## potassium rhodium uranium selenide K2Rh2USe6 (C2/m, monoclinic)
r2SCAN+rVV10 results
absolute local spin moment on U including SOC: 1.72 μ_B

## Li$_{3}$ScU$_{2}$S$_{6}$ (C2/m, monoclinic)
r2SCAN results
absolute local spin moment on Sc including SOC: 0.17 μ_B
absolute local spin moment on U including SOC: 2.32 μ_B
total m$_{s}$ (with SOC): 5.77 μB per formula unit

## AmReH$_{9}$ (P6$_{3}$/mmc, hexagonal)
r2SCAN results
absolute local spin moment on Am including SOC: 6.06 μ_B
total m$_{s}$ (with SOC): 6.86 μB per formula unit

## Zr$_{3}$Co$_{2}$Au$_{3}$ (P$\bar{6}$2m, hexagonal)
r2SCAN results
absolute local spin moment on Co including SOC: 0.88 μ_B

## Co$_{2}$SbTe (P$\bar{6}$m2, hexagonal)
r2SCAN results
absolute local spin moment on Co including SOC: 1.49 μ_B
total m$_{s}$ (with SOC): 2.66 μB per formula unit

## ZrTaV$_{4}$ (F$\bar{4}$3m, cubic)
r2SCAN results
absolute local spin moment on V including SOC: 0.28 μ_B
total m$_{s}$ (with SOC): 1.78 μB per formula unit

## Ta$_{4}$Co$_{2}$N (Fd$\bar{3}$m, cubic)
r2SCAN results
absolute local spin moment on Co including SOC: 1.33 μ_B
total m$_{s}$ (with SOC): 2.98 μB per formula unit

## Fr$_{2}$NaAmBr$_{6}$ (Fm$\bar{3}$m, cubic)
r2SCAN+rVV10 results
absolute local spin moment on Am including SOC: 5.63 μ_B
total m$_{s}$ (with SOC): 5.84 μB per formula unit

## NaTlNpF$_{6}$ (P$\bar{3}$1c, trigonal)
r2SCAN results
absolute local spin moment on Np including SOC: 2.45 μ_B

## AmGe$_{2}$VO$_{7}$ (C2, monoclinic)
r2SCAN+U results
absolute local spin moment on Am including SOC: 5.22 μ_B
absolute local spin moment on V including SOC: 1.54 μ_B
total m$_{s}$ (with SOC): 7.83 μB per formula unit

## CoRh$_{2}$Ir (I$\bar{4}$m2, tetragonal)
r2SCAN results
absolute local spin moment on Co including SOC: 2.15 μ_B
absolute local spin moment on Ir including SOC: 0.30 μ_B
total m$_{s}$ (with SOC): 2.76 μB per formula unit

## CmIBr$_{2}$ (C2/m, monoclinic)
r2SCAN+rVV10 results
size of the spin moment μ$_{S}$ per curium atom with spin-orbit interaction included: 6.57 μ_B

## Pb$_{2}$MnPaS$_{5}$ (Cmc2$_{1}$, orthorhombic)
r2SCAN results
absolute local spin moment on Mn including SOC: 4.08 μ_B
absolute local spin moment on Pa including SOC: 0.69 μ_B
total m$_{s}$ (with SOC): 0.85 μB per formula unit

## Hf$_{2}$TiN$_{3}$ (Immm, orthorhombic)
r2SCAN results
absolute local spin moment on Ti including SOC: 0.53 μ_B

## PaTe2Cl2 (C2/m)
r2SCAN+rVV10 results
absolute local spin moment on Pa including SOC: 0.53 μ_B

## CsMgVI$_{6}$ (C2, monoclinic)
r2SCAN+U+rVV10 results
absolute local spin moment on V including SOC: 2.02 μ_B
total m$_{s}$ (with SOC): 2.01 μB per formula unit

## Hf$_{2}$PtAl$_{3}$ (P6$_{3}$/mmc, hexagonal)
r2SCAN results
absolute local spin moment on Hf including SOC: 0.18 μ_B

## Pu$_{2}$Br$_{3}$Cl (C2/m, monoclinic)
r2SCAN+rVV10 results
absolute local spin moment on Pu including SOC: 5.24 μ_B
total m$_{s}$ (with SOC): 11.73 μB per formula unit

## KNpF$_{4}$ (Cmmm, orthorhombic)
r2SCAN+U results
absolute local spin moment on Np including SOC: 3.42 μ_B

## Rh4PdPt4 (I4/mmm)
r2SCAN results
absolute local spin moment on Rh including SOC: 0.95 μ_B
absolute local spin moment on Pd including SOC: 0.41 μ_B
absolute local spin moment on Pt including SOC: 0.35 μ_B
total m$_{s}$ (with SOC): 5.41 μB per formula unit

## PuNbO$_{4}$ (C2/c, monoclinic)
r2SCAN results
absolute local spin moment on Pu including SOC: 4.23 μ_B

## KUO$_{2}$S (P4mm, tetragonal)
r2SCAN results
absolute local spin moment on U including SOC: 0.87 μ_B

## TlCrSnCl$_{6}$ (P312, trigonal)
r2SCAN+U+rVV10 results
absolute local spin moment on Cr including SOC: 2.73 μ_B

## Fe$_{4}$Pt$_{5}$Zn (P4/mmm, tetragonal)
r2SCAN results
absolute local spin moment on Fe including SOC: 3.29 μ_B
total m$_{s}$ (with SOC): 14.33 μB per formula unit

## FrHgPuSe$_{3}$ (Cmcm, orthorhombic)
r2SCAN+rVV10 results
absolute local spin moment on Pu including SOC: 4.69 μ_B
total m$_{s}$ (with SOC): 4.86 μB per formula unit

## Cm3PS2 (Immm)
r2SCAN results
size of the spin moment μ$_{S}$ per curium atom with spin-orbit interaction included: 6.53 μ_B

## TlBaSrYCu$_{2}$O$_{7}$ (Pm, monoclinic)
r2SCAN results
absolute local spin moment on Cu including SOC: 0.49 μ_B

## CoPt (P4/nmm)
r2SCAN results
absolute local spin moment on Co including SOC: 2.12 μ_B
absolute local spin moment on Pt including SOC: 0.28 μ_B
total m$_{s}$ (with SOC): 2.28 μB per formula unit

## Hf$_{5}$FeSb$_{2}$ (I4/mcm, tetragonal)
r2SCAN results
absolute local spin moment on Fe including SOC: 2.51 μ_B
total m$_{s}$ (with SOC): 2.50 μB per formula unit

## In$_{2}$CrWO$_{8}$ (Cmmm, orthorhombic)
r2SCAN+U results
absolute local spin moment on Cr including SOC: 1.77 μ_B

## Mn$_{2}$Pt$_{3}$Al (Cmmm, orthorhombic)
r2SCAN results
absolute local spin moment on Mn including SOC: 4.05 μ_B

## Hf$_{2}$Mn (Fd$\bar{3}$m, cubic)
r2SCAN results
absolute local spin moment on Mn including SOC: 3.03 μ_B